{"formula": "CHOH/Rh(111) with 1.9 EtCp nm⁻² preadsorbed", "case": "cell cross-section 1.57 nm^2", "xc": "r²SCAN+rVV10//rev-vdW-DF2", "remark": "the same calculation in rev-vdW-DF2 missed its lab check on clean surfaces; the slab's lower magnetic state isn't used; the clean surface's cell may differ in width", "ΔΔE_ads vs. clean surface (positive = weaker binding) [eV]": 0.12}
{"formula": "gas-phase ion-pair formation e⁻ + Mo(CO)(PMe3) → Mo(PMe3)⁻ (as loosely held pieces) + CO⁺ + e⁻", "xc": "PBE0-D3(BJ)//ωB97X-D3(BJ)", "remark": "not checked against measurements", "thermochemical threshold Eth(0 K) [eV]": 15.62}
{"formula": "wurtzite gallium mononitride", "sg": "P6_3mc", "case": "complex of an arsenic-on-nitrogen substitution and a vacant nitrogen site, total magnetic moment 1 μB for q = 0 and 0 μB for q = -1", "xc": "DD-r²SCAN", "remark": "such values missed their lab check", "reorganisation energy λ for q = 0, starting at the q = -1 equilibrium geometry [eV]": 0.72, "SHR in charge state 0, from the geometry of charge state -1": 24, "effective phonon frequency ħΩ for charge state 0 in the 0/-1 configuration coordinate diagram [meV]": 25, "reorganisation energy λ for q = -1, starting at the q = 0 equilibrium geometry [eV]": 0.73, "SHR in charge state -1, from the geometry of charge state 0": 22, "effective phonon frequency ħΩ for charge state -1 in the 0/-1 configuration coordinate diagram [meV]": 28}
{"formula": "amorphous Ga2O3", "case": "O atom (bonded to 3 Ga at 1.85 to 1.88 Å) (the higher in coupling of 2 such), defect-free, melt-quenched sample 8", "xc": "HSE06 on r²SCAN geometries", "remark": "such values missed their lab check; a learned potential made the glass", "¹⁷O C_Q [MHz]": 5.60}